First-principles data

Within one-shot HSE06 on r²SCAN+rVV10 orbitals and geometries, an unsupported (110) slab of rutile TiO2 (space group P42/mnm) containing 6 cation layers (2×1 cell with bare faces: 1 La substituted for Ti, 1 H_i, 38 Å² cell, dopant layer = 2nd cation layer from the surface) (remark: not checked against measurements; one-shot gaps come out too wide in this compound; the k-mesh can miss a band edge) is found to have a depth of the conduction band minimum below the vacuum level of the face near the dopants of 4.82 eV, an EA (far face) of 4.34 eV and a theoretical band gap Eg (counting any surface states) of 3.91 eV. Within r²SCAN+rVV10, a substrate-free Hf0.5Zr0.5O2 film 6 cation layers thick, cut parallel to the (001) plane of the tetragonal P42/nmc crystal (indices based on a 3.6 × 3.6 × 5.2 Å unit cell, alternating Hf/Zr layers, 1 substitution(s) of 2 Cl for one O per 26 Å² on each side) (remark: not checked against measurements; it may have no barrier to the lower form; only metastable; the k-mesh can miss a band edge) is found to have an E_vac − E_CBM(bulk) averaged over both faces of 4.47 eV. a freestanding (111)-oriented HfO2 thin film 6 cation layers thick, cut from the ferroelectric orthorhombic Pca2_1 phase (c as polar axis, positive polar surface functionalized with OH⁻ and negative one with H⁺, areal density 1 per 45 Å² each) was studied in one-shot HSE06 on r²SCAN+rVV10 orbitals and geometries (remark: not checked against measurements; sensitive to the arrangement of H; the k-mesh can miss a band edge), where its χ (bulk CBM, P⁺ surface) equals 1.58 eV and its bulk-referenced electron affinity (negative polarization face) equals 1.02 eV. Within one-shot HSE06 on r²SCAN+rVV10 orbitals and geometries, an unsupported (110) slab of rutile TiO2 (space group P42/mnm) containing 4 cation layers (2×1 cell, 1 × (O → 2 Cl) on each face, 38 Å² cell) (remark: not checked against measurements; one-shot gaps come out too wide in this compound; the k-mesh can miss a band edge) is found to have an E_vac − E_CBM(bulk) averaged over both faces of 5.00 eV. a free-standing α-PbO2-type (Pbcn) GeO2(001) slab with 6 cation layers (Miller indices referred to a 4.3 × 5.3 × 4.8 Å cell, 2×1 surface cell, 2 H2O adsorbed per 46 Å² cell on each surface) was studied in one-shot HSE06 on r²SCAN+rVV10 orbitals and geometries (remark: not checked against measurements; sensitive to the arrangement of H; the k-mesh can miss a band edge), where its E_vac − E_CBM(bulk) averaged over both faces equals 4.52 eV. a P42/mnm bct AlN (100) film, free-standing, 6 cation layers (Miller indices referred to a 5.3 × 5.3 × 3.1 Å cell, 2×1 surface cell, 3 H2O adsorbed per 33 Å² cell on each surface) was studied in one-shot HSE06 on r²SCAN+rVV10 orbitals and geometries (remark: not checked against measurements; sensitive to the arrangement of H; the k-mesh can miss a band edge), where its E_vac − E_CBM(bulk) averaged over both faces equals 0.85 eV. Within HSE06 on r²SCAN+rVV10 geometries, a free-standing (100) film of 6 cation layers cut from cubic (fluorite, Fm-3m) CeO2 (with 1 × (O replaced by 2 Cl) on each face per 29 Å² cell) (remark: not checked against measurements; the k-mesh can miss a band edge) is found to have an E_vac − E_CBM(bulk) averaged over both faces of 6.35 eV. Within one-shot HSE06 on r²SCAN+rVV10 orbitals and geometries, a free-standing (110) film of 6 cation layers cut from rutile (P42/mnm) TiO2 (2×1 cell, bare, doped with 1 Mg for Ti and 1 O vacancy per 38 Å² cell, dopants in the middle layers) (remark: not checked against measurements; one-shot gaps come out too wide in this compound; the k-mesh can miss a band edge) is found to have a χ (face with higher E_vac) of 4.73 eV, an EEA on the low-vacuum-level side of the slab of 4.39 eV and a theoretical band gap Eg (counting any surface states) of 3.71 eV. a freestanding (110)-oriented ZrO2 thin film 8 cation layers thick, cut from the ferroelectric orthorhombic Pca2_1 phase (polar axis along c, 3 O per surface replaced by 2 F each, per 37 Å² cell) was studied in one-shot HSE06 on r²SCAN+rVV10 orbitals and geometries (remark: not checked against measurements; it may have no barrier to the lower form; only metastable; the k-mesh can miss a band edge), where its E_vac − E_CBM(bulk) averaged over both faces equals 4.87 eV. Within one-shot HSE06 on r²SCAN+rVV10 orbitals and geometries, a substrate-free (01-11) slab of 6 cation planes cut from hexagonal La2O3 (space group P-3m1) (2 O added as peroxide to each face per 55 Å² cell, 2×1, Miller indices referred to a 3.9 × 3.9 × 6.1 Å cell) (remark: not checked against measurements; the k-mesh can miss a band edge) is found to have an E_vac − E_CBM(bulk) averaged over both faces of 1.42 eV. a free-standing (100) film of 6 cation layers cut from rutile (P42/mnm) SnO2 (2×1 cell, with 2 × (O replaced by 2 F) on each face per 30 Å² cell) was studied in r²SCAN+rVV10 (remark: not checked against measurements; the k-mesh can miss a band edge), where its E_vac − E_CBM(bulk) averaged over both faces equals 8.03 eV.